Calculated properties

crystal  symmetry  case  method  remark  result
amorphous SiO2 with a methylated surface, used as a model of SiOCH, having 2.8 Si-CH3 and 1.4 OH per square nanometer  -  reaction [C4H9O3P]H* + HfCl4 → [C4H9O3P]HfCl3* + HCl at a full inhibitor layer of butylphosphonic acid (bound by BuPO3H2 + OH* → PC4H10O3* + H2O; 0.7 per nm²), 1.45 nm² periodic slab model  ωB97M-V//r²SCAN+rVV10  not checked against measurements; a chelated product may be lower; one patch of a glass that a learned potential made; the slab may have a lower form  reaction energy (from the separated reactants to the separated products) -0.38 eV
the reaction cyclo[C(CC)CCC(CH3)(O)CHCH]* → CH3C(O)CHCHC(CC)CC* on Ru(10-11)  -  -  r²SCAN+rVV10//rev-vdW-DF2  the same calculation in rev-vdW-DF2 missed its lab check  activation barrier from the adsorbed reactant 0.81 eV
CHCHCHC* → CHCHC* + CH* on Ir(111)  -  -  r²SCAN+rVV10//rev-vdW-DF2  the same calculation in rev-vdW-DF2 missed its lab check  activation barrier from the adsorbed reactant 0.92 eV
amorphous HfO2 with 6.7 OH per nm²  -  reaction O-H* + HfCp(NMe2)3 → O-Hf(C5H5)(NMe2)2* + HNMe2 (HfCp(NMe2)3 = (cyclopentadienyl)tris(dimethylamido)hafnium) at a full inhibitor layer of bis(dimethylamino)dimethylsilane (bound by SiMe2(NMe2)2 + H* → SiC4H12N* + C2H7N; 1.7 per nm²), 1.19 nm² cell  optB88-vdW//r²SCAN+rVV10  not checked against measurements; one patch of a glass that a learned potential made  transition-state energy (relative to the separated reactants) 1.03 eV; activation barrier (from the adsorbed state) 2.04 eV; shift of the transition-state energy by the inhibitor (inhibited less uninhibited surface, each at its best site) 2.77 eV
gas-phase dissociative ionization e⁻ + SbCl2(NMe2) → SbCl(NMe2)⁺ + Cl + 2 e⁻  -  -  B2GP-PLYP-D3(BJ)//ωB97X-D3(BJ)  not checked against measurements  thermochemical threshold energy at 0 K 10.17 eV
reaction Zn(C2H5)(acac)* → Zn(acac)* + C2H5* on Ni(111)  -  acac: acetylacetonate  harmonic transition-state theory on rev-vdW-DF2  this method missed its lab check on barriers; no saddle, as the path falls straight to the products  log10 of the forward rate constant in s⁻¹ (200 °C) 8.3; log10 of the forward rate constant in s⁻¹ (300 °C) 9.0; log10 of the forward rate constant in s⁻¹ (400 °C) 9.4; log10 of the backward rate constant in s⁻¹ (300 °C, per site at unit coverages) 6.8; log10 of the reaction probability per collision from the gas (300 °C) 0.0
a free-standing (112) film of 6 cation layers cut from anatase (I41/amd) TiO2  -  at -2% biaxial strain, bare  one-shot HSE06 on r²SCAN+rVV10 orbitals and geometries  not checked against measurements  surface energy (mean of both faces, relative to the equally strained crystal) 0.9 J/m2
a-In–Ga–Zn–O with cation ratio In:Ga:Zn = 1:1:4  -  Zn atom (bonded to 4 O at 1.94 to 1.99 Å), undefected host, quenched structure no. 1  LAK on r²SCAN geometries  such values missed their lab check; a learned potential made the glass  quadrupole coupling C_Q of ⁶⁷Zn 15.1 MHz
Ti(N(CH3)2)Cl adsorbed on Si-terminated C54-TiSi2(111)  -  -  rev-vdW-DF2  -  net Bader charge on the adsorbate 0.05 e; work function change on adsorption (one adsorbate per 1.36 nm²) -0.17 eV; highest harmonic wavenumber of the adsorbate 3015 cm-1
bilayer of H-WSTe (S-W-Te from the bottom) on WSe2 midway between AbA BaB and AbA CbC stacking  -  stacking listed bottom to top, anions in uppercase, layers strained to a common in-plane lattice constant  optB86b-vdW  not checked against measurements  electrostatic potential step (vacuum above minus below) 1341.1 mV
β-trisilicon tetranitride  -  silicon–oxygen complex (SiN–ON), lowest-energy configuration for each charge state  hybrid DFT (HSE06)  not checked against measurements  change in formation energy at a hydrostatic volume change of -1.5% (charge -2, Fermi level at the valence band top) 382 meV; change in formation energy at a hydrostatic volume change of +1.5% (charge -2, Fermi level at the valence band top) -400 meV; change in formation energy at +2% biaxial strain in the (001) plane (charge -2, Fermi level at the valence band top) -839 meV; change in formation energy at -1% strain under uniaxial stress along [100] in the most favourable orientation (charge -2, Fermi level at the valence band top) 53 meV; change in formation energy at +1% strain under uniaxial stress along [100] in the most favourable orientation (charge -2, Fermi level at the valence band top) -179 meV
gas-phase oxidative-addition reaction [Ir(acac)(CO)2] + CH4 → [IrH(acac)(CH3)(CO)2]  -  acac: acetylacetonate  ωB97M-V//ωB97X-D3(BJ)  -  Eckart tunneling factor at the highest transition state (100 °C) 1.9; Eckart tunneling factor at the highest transition state (200 °C) 1.5; Eckart tunneling factor at the highest transition state (300 °C) 1.3; Eckart tunneling factor at the highest transition state (400 °C) 1.2
[In(C6H4NO2)(H2O)4]²⁺ complex in water  -  octahedral, singlet, ligand bound by 1 carboxyl O and 1 ring N; ligand, in any protonation state: picolinate  ωB97M-V/SMD//B3LYP-D4 with no outer waters  -  HOMO energy -10.305 eV; LUMO energy (may be a diffuse state) -0.141 eV; continuum solvation energy -1009.1 kJ/mol; dipole moment (about the center of mass) 24.43 D
substitutional Cl on the O site in amorphous In-Ga-O (In:Ga = 3:1)  -  -  DD-PBE0  a learned potential made the glass; not checked against measurements  standard deviation over sites of the reaction energy of filling the O vacancy (from ½Cl2, charge +2 when empty and +1 when filled, Fermi level at the conduction band minimum) 0.48 eV
the gas-phase ion-pair formation e⁻ + PH2(NEtMe) → PH(NEtMe)⁺ + H⁻ + e⁻  -  -  CCSD(T)//ωB97X-D3(BJ)  not checked against measurements  thermochemical threshold energy at 0 K 8.93 eV
an O vacancy with added Cl near the interface of amorphous Al2O3 on amorphous InGaZnO4  -  1.5 Å into the amorphous InGaZnO4 from interface 1  hybrid DFT (HSE06)  one site in one model; a nearby site is lower; a lower state of another sort isn't counted; a lower structure may be missing; not checked against measurements  passivation reaction energy (negative if exothermic) exchanging atoms with Cl2 molecules (Fermi level at mid-gap of amorphous InGaZnO4) -0.88 eV; passivation reaction energy (negative if exothermic) from HCl, releasing 1/2 H2 (Fermi level at mid-gap of amorphous InGaZnO4) 0.10 eV
gas-phase reaction AlMe2(NMe2) → AlMe(NMe2) + Me  -  -  r²SCAN-D4//PBE0-D3(BJ)  not checked against measurements  bond dissociation enthalpy at 298 K 322.0 kJ/mol
4H-SiC (P63mc) with P on 1.56% of the C sites (7.6×10²⁰ cm⁻³)  -  periodic array of neutral dopants, site beside 4 Si (hexagonal), at the undoped r2SCAN lattice, site symmetry 3m, no spin-orbit coupling  TASK on r²SCAN geometries  not checked against measurements; another form is close in energy, and other methods may prefer it  shift of the valence band edge on doping (aligned at the host's cores) -0.001 eV; spectral weight kept by the valence band edge 98 %; share of the valence band edge on P 2.4 %; shift of the conduction band edge on doping (aligned at the host's cores) -0.102 eV; spectral weight kept by the conduction band edge 96 %; share of the conduction band edge on P 2.0 %
(111)-oriented germanium in which every top surface atom carries one H atom  -  etch step (*Ge)3GeH + H2O(g) + H2O(g) → (*Ge)2GeH(OH) + *GeH + H2O(g) (H2O breaking the Ge-Ge back bond, with a second H2O as the proton's relay), lateral cell size: 1.25 nm²  r²SCAN+rVV10  -  zero-point correction to the activation barrier (from the adsorbed state) -0.10 eV; zero-point correction to the transition-state energy (relative to the separated reactants) 0.03 eV; zero-point correction to the co-adsorption energy of both molecules before reaction 0.13 eV; zero-point correction to the reaction energy (from the separated reactants to the separated products) 0.00 eV
tetragonal LaCu4P3  P4/nmm, tetragonal  r2SCAN-relaxed structure  DFT (r2SCAN)  -  mean Fermi velocity 6.12 ×10⁵ m/s
elemental silicon (Si)  -  substitutional arsenic (AsSi), charge state +1  DFT (PBEsol)  -  distance from As to Si (the 4 nearest Si) 2.42 Å; stretching force constant between As and Si (the 4 nearest Si) 6.2 eV/Å²
polar orthorhombic (Pca21) Hf0.5Zr0.5O2 with Yb on 6.25% of the cation sites and compensating vacancies on 1.56% of the O sites  -  unstressed, one Hf15Zr15Yb2O63 SQS, uniform polarization inversion, SA-type oxygen displacement across the cation planes, Pbcm structure on the path  HSE06 on r²SCAN+rVV10 geometries  not checked against measurements  switching barrier 180.1 meV per formula unit
amorphous In-Ga-Zn oxide (In:Ga:Zn = 5:1:6)  -  O atom (bonded to 3 In and 1 Zn; 2.50 Å from the defect) at an O vacancy holding two H (charge 0; as two H on metals; the missing O was bonded to 1 In and 3 Zn; nearest metals Zn at 1.9 Å, Zn at 1.9 Å, In at 2.1 Å, Zn at 2.2 Å and In at 3.6 Å)  HSE06 on r²SCAN geometries  such values missed their lab check; a learned potential made the glass  quadrupole coupling C_Q of ¹⁷O -2.62 MHz
Mo thermal ALD on Mo(111) with MoCl5 as the precursor and H2 as the co-reactant  -  doses: 10 Pa for 2 s then 100 Pa for 10 s, with 5 s purges  a mean-field microkinetic model on optB88-vdW//rev-vdW-DF2 (worse than guessing on published processes)  this model missed its lab check; no growth of Mo; that may be false, as this functional puts deposition too far uphill  net Mo growth per cycle (100 °C) -0.021 atoms/nm²
rutile stannic oxide  -  molybdenum replacing tin (MoSn), charge state +2  DFT (r2SCAN)  -  Bader charge of O (mean over 4 atoms 1.9 Å from the defect's centre) -1.15 e; Bader charge of O (mean over 2 atoms 2.0 Å from the defect's centre) -1.18 e; Bader charge of Sn (mean over 2 atoms 3.2 Å from the defect's centre) 2.57 e; Bader charge of O (mean over 4 atoms 3.6 Å from the defect's centre) -1.27 e; Bader charge of Sn (mean over 3 atoms 3.7 Å from the defect's centre) 2.58 e
amorphous Al2O3 with 7.2 OH per nm²  -  reaction [C4H12NSi]* + Mo(C6H6)2 → [C4H12NSi]Mo(C6H6)* + C6H6 at a full inhibitor layer of bis(dimethylamino)dimethylsilane (bound by SiMe2(NMe2)2 + H* → SiC4H12N* + C2H7N; 1.8 per nm²), 1.11 nm² cell  rev-vdW-DF2//r²SCAN+rVV10  not checked against measurements; a structure isn't fully relaxed; one patch of a glass that a learned potential made; the slab has a lower form  reaction energy (from the separated reactants to the separated products) 1.66 eV
the aqueous cleavage of the Si-O bond of Si(OSiH3)2F-OSiH3 (a cluster model of SiO2) by HF2⁻ with NH4⁺  -  3 further explicit waters, etchant at 1 mol/L, its parts already together, associative path  LC-ωPBE-D3(BJ)/SMD//B3LYP-D4  this method missed its lab check  Gibbs energy barrier at 25 °C (largest rise from the reactants or any minimum reached first) 58.7 kJ/mol; log10 of the Eyring rate per bond in s⁻¹ (25 °C, 1 mol/L of preassociated etchant) 2.5
H3PO4-assisted aqueous-phase reaction Ge(GeH3)(OH)2-GeH3 + H2O (Ge–Ge cleavage, Ge cluster model)  -  3 extra explicit H2O, [etchant] = 1 M, direct route, no adduct  ωB97M-V/SMD//B3LYP-D4  this method missed its lab check; in ωB97M-V/SMD it lies below a neighboring minimum, so is no barrier from that side  Gibbs energy of the first transition state relative to the separated reactants (Ge-O forms, Ge-Ge breaks and H transfer, 25 °C) 136.0 kJ/mol
AlN(10-10), with one NH2 on each top Al and one H on each top N  -  band of the N-H stretch of weakly hydrogen-bonded NH bonded to three Al (one mode per cell) at the reacting site after the step N-H* + HfCl4 → N-HfCl3* + HCl, 0.9 nm² cell  r²SCAN+rVV10  not checked against measurements; noisy force constants; the product may have lower forms  infrared intensity (per cell, field normal to the surface) 32 km/mol
Al_Hf at the head-to-tail 90° (011) DW in o-HfO2 (Pca21)  -  defect on the (0, 0, 0) site of the non-polar parent cell, charge state -1, twinned by (a,c,b) so that b and c interchange, 74 Å² of domain-wall area per defect  HSE06 on r²SCAN+rVV10 geometries  not checked against measurements; the periodic cell distorts the wall's potential step; the wall slides freely from some places; uncorrected for its images' field, which can attract the wall  binding energy to the wall (positive if they attract) 0.264 eV
surface reaction CH2CHCCH* → CHCHCCH* + H* on the Si-terminated IrSi(011) surface (axes b < a < c)  -  -  rev-vdW-DF2  -  C-H distance in the transition state (breaking bond) 1.35 Å; magnitude of the transition state's imaginary frequency (rigid slab) 789 cm-1; net Bader charge on the adsorbate in the transition state -1.46 e; zero-point correction to the forward barrier -0.15 eV
amorphous SiOCN with 11% H (modelled as Si40O40N18C10H14)  -  reaction Si-C + NH3 → Si-NH2 + H-C of one molecule with one Si-C bond, at one 1.88 Å bond picked as typical, with the attacked Si bonded to 2 O, 1 N and 1 C, and the leaving C to 2 H and 2 Si at angles of 106°, 106° and 129° to the bond  rev-vdW-DF2 on r²SCAN+rVV10 geometries  barely checked against measurements; the glass is a bond-switching model; probably about 0.2 eV too low, to judge by coupled cluster on molecules  transition-state energy (relative to the free gas and the empty glass) 2.16 eV; activation barrier (from the molecule's lowest state beside the bond) 2.09 eV